First-principles data

When Ca4ReN4 (P-1) is calculated with GGA-PBEsol, the density is 4.99 g/cm³, the energy above competing phases is 57 meV/atom and the states at Fermi level is 0.41 per eV per atom.

We ran r²SCAN on BaCu2O2 (I41/amd) and found that its density is 5.98 g/cm³, its energy above competing phases is -4 meV/atom and its cohesive energy is 4.60 eV/atom.

When Ba2Ga3Sn (Pmm2) is calculated with r²SCAN, the density is 5.49 g/cm³, the energy above competing phases is 8 meV/atom, the cohesive energy is 3.28 eV/atom and the states at Fermi level is 0.41 per eV per atom.

When the (131) surface plane of HoCoSi2 (Cmcm) (treated as non-magnetic) is calculated with r²SCAN, the work function is 4.1 eV.